r²SCAN run on triclinic NiBiAsO5 in P-1, neutral Ni-on-As antisite, 32-atom supercell finished: total magnetization of the cell = 9 μB, largest atomic spin magnetic moment = 1.668 μB
r²SCAN run on monoclinic ZnN2H4Te in P21, neutral H vacancy (site 3 of 4), 32-atom supercell finished: total magnetization of the cell = 1 μB
LDA+U run on tetragonal americium oxybromide in P4/nmm, neutral Cu interstitial, 24-atom supercell finished: total magnetization of the cell = 49 μB, largest atomic spin magnetic moment = 5.384 μB
LDA run on orthorhombic silica in Ibam, Ir-for-Si substitution (site 1 of 2), 8.33% Ir-doped finished: total magnetization of the cell = 1 μB, largest atomic spin magnetic moment = 0.610 μB
r2SCAN+rVV10 run on orthorhombic Cs2MnSe2 in Ibam, P-for-Se substitution, substituted fraction x = 1/12 (remark: not the ground state) finished: total magnetization of the cell = 29 μB, largest atomic spin magnetic moment = 4.447 μB
PBEsol run on Rb2CrF5 in P4/mmm, neutral Cr vacancy, 32-atom cell (remark: doubtful: the moment doesn't fit the electron count, so bands are partly filled on this k-mesh) finished: total magnetization of the cell = 1.712 μB, largest atomic spin magnetic moment = 1.796 μB
HLE17 run on MgAl2O4 in I41/amd, Cr substituting for Mg, 1 in 4 finished: total magnetization of the cell = 4 μB, largest atomic spin magnetic moment = 3.787 μB
LDA run on Mg2Zn2S3Te in P3m1, neutral F interstitial, 32-atom cell (remark: doubtful: the moment doesn't fit the electron count, so bands are partly filled on this k-mesh) finished: total magnetization of the cell = 0.561 μB, largest atomic spin magnetic moment = 0.103 μB